Simulation summary

MACE-MPA-0+D3(BJ) (machine-learned potential) gives ScGa2AlO6 [No. 146] (remark: without LO-TO splitting) a maximum zone-center phonon frequency (no LO-TO splitting) of 684 cm⁻¹. PBE+D3(BJ) gives ordered Cd0.5Hg0.5I2 [No. 115] ((001) in-plane biaxial strain of -1.5%) (remark: without LO-TO splitting) a maximum zone-center phonon frequency (no LO-TO splitting) of 164 cm⁻¹. SevenNet-0 (machine-learned potential) gives LaPdCdCu [No. 216] (remark: without LO-TO splitting) a maximum zone-center phonon frequency (no LO-TO splitting) of 104 cm⁻¹. PBEsol gives hexagonal magnesium diboride (remark: without LO-TO splitting) a maximum zone-center phonon frequency (no LO-TO splitting) of 694 cm⁻¹.